Calculated properties

pristine (001) facet of C54-type TiSi$_{2}$, surface Ti atom (bonded to H and 7 Si, and to N and Si of the adsorbate; 0.1 Å above the adsorbate-free surface's top heavy atom) beside reacted trisilylamine (split into H8NSi3 (on Si and Ti) and H (on Si and Ti)), surface coverage 0.64 nm⁻² by r2SCAN+rVV10 (remark: the thin slab distorts; the surface is metastable, as it has a lower form; other products may be lower) → titanium–hydrogen bond length 2.04 Å, shortest Ti–Si bond length 2.59 Å, longest Ti-Si bond distance 2.92 Å, titanium–nitrogen bond distance to the adsorbate 2.44 Å, titanium–silicon bond distance to the adsorbate 2.82 Å